Calculated properties

crystal & space group & system & functional & remark & ordinary Hall effect (OHE) coefficient in a weak a-axis magnetic field at 295 K (negative for electrons) [×10⁻¹⁰ m³/C] & ordinary Hall coefficient R$_0$ in the low-field limit (T = 295 K, H ∥ c, negative for electrons) [×10⁻¹⁰ m³/C] & ordinary ⟨R$_H$⟩ (295 K, B → 0, orientation average) [×10⁻¹⁰ m³/C] \\
\hline
MgAuGa & P$\bar{6}$2m, No. 189 & geometry optimized at the r²SCAN level & r2SCAN + Boltzmann transport with a constant relaxation time & this method missed its lab check on Hall coefficients for a constant mean free path; the mean Hall coefficient's sign depends on the scattering that is assumed & 0.823 & 3.31 & 1.65 \\